Meep, on r²SCAN+U with the gap of HSE06 gives Mg2Co3O8 [No. 2] an extinction ratio of the wire grid at 365 nm of 11.8 dB and a pass-axis transmittance of the wire grid at 365 nm of 79 %. Meep, on r²SCAN+U with the gap of VASP's G0W0@r²SCAN gives MnBO3 [No. 15] (gap: G0W0, wavelength: 365, period: 100, width: 30, height: 150) an extinction ratio of the wire grid at 365 nm of 5.8 dB and a pass-axis transmittance of the wire grid at 365 nm of 73 %. Meep, on r²SCAN predicts that B2 IrAl has an extinction ratio of the wire grid at 365 nm of 26.6 dB and a pass-axis transmittance of the wire grid at 365 nm of 66 %. Meep, on r²SCAN with the gap of HSE06 predicts that Bi5O7(NO3) (pentabismuth heptaoxide nitrate) [No. 14] has an extinction ratio of the wire grid at 365 nm of 0.1 dB and a pass-axis transmittance of the wire grid at 365 nm of 96 %. Meep, on r²SCAN with the gap of HSE06 gives Y5Os2O12 [No. 12] an extinction ratio of the wire grid at 365 nm of 1.0 dB and a pass-axis transmittance of the wire grid at 365 nm of 94 %. Meep, on r²SCAN predicts that Tm3Ru2Ge3 [No. 63] has an extinction ratio of the wire grid at 365 nm of 28.2 dB and a pass-axis transmittance of the wire grid at 365 nm of 65 %. Meep, on r²SCAN predicts that Pd4As [No. 114] has an extinction ratio of the wire grid at 365 nm of 23.0 dB and a pass-axis transmittance of the wire grid at 365 nm of 65 %. Meep, on r²SCAN gives NaHg2In2 [No. 139] an extinction ratio of the wire grid at 365 nm of 24.0 dB and a pass-axis transmittance of the wire grid at 365 nm of 70 %. Meep, on r²SCAN gives Zr3Re2Ga [No. 164] an extinction ratio of the wire grid at 365 nm of 43.2 dB and a pass-axis transmittance of the wire grid at 365 nm of 63 %. Meep, on r²SCAN+U+rVV10 with the gap of HSE06 predicts that α-VTeO4 has an extinction ratio of the wire grid at 365 nm of 0.3 dB and a pass-axis transmittance of the wire grid at 365 nm of 96 %. Meep, on r²SCAN gives TiTe5 [No. 63] an extinction ratio of the wire grid at 365 nm of 27.8 dB and a pass-axis transmittance of the wire grid at 365 nm of 65 %. Meep, on r²SCAN gives MnGaAl2 [I4/mmm] an extinction ratio of the wire grid at 365 nm of 37.2 dB and a pass-axis transmittance of the wire grid at 365 nm of 68 %. Meep, on r²SCAN predicts that NaSc3Se4 [No. 166] has an extinction ratio of the wire grid at 365 nm of 12.8 dB and a pass-axis transmittance of the wire grid at 365 nm of 74 %. Meep, on r²SCAN with the gap of HSE06 predicts that MgV2TeO7 [No. 2] has an extinction ratio of the wire grid at 365 nm of 1.5 dB and a pass-axis transmittance of the wire grid at 365 nm of 92 %. Meep, on r²SCAN predicts that MnAl2Si [No. 136] (gap: own, wavelength: 365, period: 100, width: 30, height: 150) has an extinction ratio of the wire grid at 365 nm of 51.8 dB and a pass-axis transmittance of the wire grid at 365 nm of 59 %. Meep, on r²SCAN with the gap of HSE06 gives Ag2GeTeS2 [No. 44] an extinction ratio of the wire grid at 365 nm of 10.5 dB and a pass-axis transmittance of the wire grid at 365 nm of 79 %.